At the PBEsol, with HSE06's band energies level, hexagonal lithium antimonide (space group P63/mmc) (carriers: electrons) shows a μe (best axis, full e–ph matrix elements) of 230 cm²/Vs, an electron mobility perpendicular to the c axis in a tetragonal, trigonal or hexagonal crystal of 220 cm²/Vs, a mobility of electrons along the unique axis c of a uniaxial crystal of 230 cm²/Vs, an electron mobility weighted by the density-of-states effective mass to the power 3/2 of 68 cm²/Vs, a τm (electrons) of 37 fs and a magnitude of the thermoelectric power α for electron doping of 10¹⁸ cm⁻³ within that model of 350 μV/K.
At the PBEsol, with HSE06's band energies level, NaNbS2 (space group P63/mmc) (carriers: electrons) shows a μe (best axis, full e–ph matrix elements) of 130 cm²/Vs, an electron mobility perpendicular to the c axis in a tetragonal, trigonal or hexagonal crystal of 96 cm²/Vs, a mobility of electrons along the unique axis c of a uniaxial crystal of 130 cm²/Vs, an electron mobility weighted by the density-of-states effective mass to the power 3/2 of 340 cm²/Vs, a τm (electrons) of 38 fs and a magnitude of the thermoelectric power α for electron doping of 10¹⁸ cm⁻³ within that model of 530 μV/K.
At the PBEsol, with HSE06's band energies level, zincblende gallium nitride (carriers: electrons) shows a μe (best axis, full e–ph matrix elements) of 2200 cm²/Vs, an electron mobility weighted by the density-of-states effective mass to the power 3/2 of 190 cm²/Vs, a τm (electrons) of 250 fs, a magnitude of the thermoelectric power α for electron doping of 10¹⁸ cm⁻³ within that model of 250 μV/K, a share of electron resistivity from LA and TA phonon scattering (nearest 5%) of 10 % and a DOS effective mass m*d of electrons with HSE06 band energies of 0.19 m_e.
At the PBEsol, with HSE06's band energies level, AgMg2AlTe4 (space group I-42m) (carriers: electrons) shows a μe (best axis, full e–ph matrix elements) of 670 cm²/Vs, an electron mobility perpendicular to the c axis in a tetragonal, trigonal or hexagonal crystal of 670 cm²/Vs, a mobility of electrons along the unique axis c of a uniaxial crystal of 650 cm²/Vs, an electron mobility weighted by the density-of-states effective mass to the power 3/2 of 47 cm²/Vs, a τm (electrons) of 68 fs and a magnitude of the thermoelectric power α for electron doping of 10¹⁸ cm⁻³ within that model of 240 μV/K.